Relaxed structures from a DFT study of interstitial Au in Ga7AlAs8 (F-43m)

They can include metastable forms and reference structures, such as a clean host or a free molecule. Learned potentials proposed many of the starting structures, and made any amorphous part.

A periodic cell (Al4As32AuGa28, charge -1), relaxed in DD-RSH-CAM:
65
Lattice="0 11.3396 0 -11.3396 0 0 0 0 11.3396" pbc="T T T"
As -7.047 1.431 1.39
As -1.387 1.447 1.387
As -9.929 4.275 1.367
As -4.183 4.283 1.352
As -7.055 7.142 1.35
As -1.395 7.127 1.395
As -9.872 9.934 1.371
As -4.231 9.946 1.394
Ga -5.609 2.881 2.748
Ga -8.562 5.781 2.707
Ga -8.477 0.01 2.801
Ga -2.816 0.037 2.801
Ga -11.319 2.847 2.813
Ga -2.81 5.699 2.813
Ga -5.641 8.518 2.82
Ga -11.32 8.555 2.802
As -6.853 4.596 3.9
As -9.916 1.405 4.16
As -4.245 1.447 4.209
As -1.406 4.261 4.232
As -9.93 7.113 4.221
As -4.196 7.131 4.242
As -7.065 9.93 4.24
As -1.4 9.96 4.213
Al -11.313 0.023 5.616
Au -7.518 2.996 5.554
Al -5.622 5.715 5.623
Ga -8.477 8.482 5.646
Ga -2.764 8.521 5.622
Ga -5.579 11.3 5.639
Ga -2.834 2.843 5.652
Ga -11.323 5.673 5.65
Ga -9.512 1.832 6.66
As -9.917 9.891 7.034
As -1.388 1.456 7.059
As -9.915 4.312 7.085
As -4.241 4.285 7.052
As -7.046 7.086 7.06
As -1.386 7.105 7.05
As -4.17 9.904 7.055
As -6.877 1.282 7.221
Ga -2.796 0.03 8.469
Ga -5.569 2.852 8.545
Ga -0.037 2.952 8.525
Ga -8.485 5.686 8.486
Ga -2.836 5.719 8.46
Ga -11.302 8.493 8.479
Ga -5.641 8.531 8.469
Ga -8.557 11.334 8.496
As -4.181 1.421 9.948
As -9.935 1.468 9.916
As -7.067 4.254 9.9
As -1.443 4.346 9.932
As -9.883 7.103 9.917
As -4.238 7.121 9.898
As -1.375 9.944 9.886
As -7.044 9.958 9.885
Ga -11.308 0.02 11.329
Al -5.643 0.012 11.319
Ga -8.484 2.842 11.331
Ga -2.778 2.864 11.319
Al -11.329 5.717 11.322
Ga -5.647 5.683 11.307
Ga -8.454 8.544 11.283
Ga -2.81 8.539 11.307
